DFT-r2SCAN predicts that La on Be's site in wurtzite BeO (P63mc) (remark: this charge state isn't settled) has a shortest La–O bond length, q = 0 of 2.17 angstrom, a displacement of La from the lattice site in charge state 0 of 0.15 angstrom, a shortest La–O bond length, q = -1 of 2.16 angstrom, a displacement of La from the lattice site in charge state -1 of 0.16 angstrom, a shortest La–O bond length, q = -2 of 2.21 angstrom and a displacement of La from the lattice site in charge state -2 of 0.32 angstrom. DD-RSH-CAM gives aluminum-site lanthanum in magnesium aluminate spinel (remark: this charge state isn't settled) a shortest La–O bond length, q = -1 of 2.31 angstrom, a displacement of La from the lattice site in charge state -1 of 0.01 angstrom, a shortest La–O bond length, q = -2 of 2.34 angstrom and a displacement of La from the lattice site in charge state -2 of 0.19 angstrom. DFT-r2SCAN predicts that tantalum-site lanthanum in B-tantala has a shortest La–O bond length, q = -2 of 2.20 angstrom and a displacement of La from the lattice site in charge state -2 of 0.25 angstrom. DFT-r2SCAN gives La on In's site in ZnInGaO4 (R3m) a shortest La–O bond length, q = 0 of 2.37 angstrom and a displacement of La from the lattice site in charge state 0 of 0.00 angstrom. DD-RSH-CAM predicts that silicon-site lanthanum in zircon (ZrSiO4) has a shortest La–O bond length, q = +3 of 2.05 angstrom, a displacement of La from the lattice site in charge state +3 of 1.26 angstrom, a shortest La–O bond length, q = +2 of 2.09 angstrom, a displacement of La from the lattice site in charge state +2 of 0.93 angstrom, a shortest La–O bond length, q = +1 of 2.13 angstrom and a displacement of La from the lattice site in charge state +1 of 0.70 angstrom. DD-RSH-CAM predicts that tin-site lanthanum in rutile tin dioxide has a shortest La–O bond length, q = +1 of 2.19 angstrom, a displacement of La from the lattice site in charge state +1 of 0.53 angstrom, a shortest La–O bond length, q = 0 of 2.22 angstrom, a displacement of La from the lattice site in charge state 0 of 0.30 angstrom, a shortest La–O bond length, q = -1 of 2.28 angstrom and a displacement of La from the lattice site in charge state -1 of 0.11 angstrom. DD-RSH-CAM gives titanium-site lanthanum in cubic STO a shortest La–O bond length, q = +1 of 2.23 angstrom, a displacement of La from the lattice site in charge state +1 of 0.39 angstrom, a shortest La–O bond length, q = -1 of 2.23 angstrom and a displacement of La from the lattice site in charge state -1 of 0.02 angstrom. DD-RSH-CAM predicts that yttrium-site lanthanum in trigonal yttrium oxyfluoride (remark: this charge state isn't settled) has a shortest La–O bond length, q = -2 of 2.37 angstrom and a displacement of La from the lattice site in charge state -2 of 0.11 angstrom. DFT-r2SCAN predicts that La on Hf's site in HfSiO4 (I41/amd) (remark: this charge state isn't settled) has a shortest La–O bond length, q = +1 of 2.23 angstrom and a displacement of La from the lattice site in charge state +1 of 0.24 angstrom. DD-RSH-CAM predicts that La on Zr's site in Pb2ZrTiO6 (R3m) (remark: this charge state isn't settled) has a shortest La–O bond length, q = +3 of 2.23 angstrom, a displacement of La from the lattice site in charge state +3 of 0.24 angstrom, a shortest La–O bond length, q = -1 of 2.23 angstrom and a displacement of La from the lattice site in charge state -1 of 0.08 angstrom. DFT-HSE06 gives titanium-site lanthanum in tetragonal BTO (P4mm) (remark: the perfect host is probably unstable at 0 K) a shortest La–O bond length, q = 0 of 2.23 angstrom, a displacement of La from the lattice site in charge state 0 of 0.11 angstrom, a shortest La–O bond length, q = -1 of 2.24 angstrom and a displacement of La from the lattice site in charge state -1 of 0.06 angstrom. DFT-HSE06 gives La on Cu's site in Cu2O (Pn-3m) a shortest La–O bond length, q = +2 of 2.26 angstrom, a displacement of La from the lattice site in charge state +2 of 0.95 angstrom, a shortest La–O bond length, q = +1 of 2.28 angstrom and a displacement of La from the lattice site in charge state +1 of 0.90 angstrom. DFT-HSE06 predicts that La on Zr's site in HfZrO4 (P-1) (an ordered alloy) has a shortest La–O bond length, q = +1 of 2.23 angstrom, a displacement of La from the lattice site in charge state +1 of 0.22 angstrom, a shortest La–O bond length, q = -1 of 2.24 angstrom and a displacement of La from the lattice site in charge state -1 of 0.10 angstrom. DFT-r2SCAN predicts that magnesium-site lanthanum in magnesium oxide (Fm-3m) (remark: this charge state isn't settled) has a shortest La–O bond length, q = 0 of 2.31 angstrom and a displacement of La from the lattice site in charge state 0 of 0.07 angstrom. DFT-HSE06 gives silicon-site lanthanum in disilicon dinitride oxide (Cmc21) (remark: this charge state isn't settled) a shortest La–O bond length, q = +3 of 2.17 angstrom, a displacement of La from the lattice site in charge state +3 of 2.47 angstrom, a shortest La–O bond length, q = +1 of 2.13 angstrom, a displacement of La from the lattice site in charge state +1 of 1.95 angstrom, a shortest La–O bond length, q = 0 of 2.12 angstrom and a displacement of La from the lattice site in charge state 0 of 1.87 angstrom.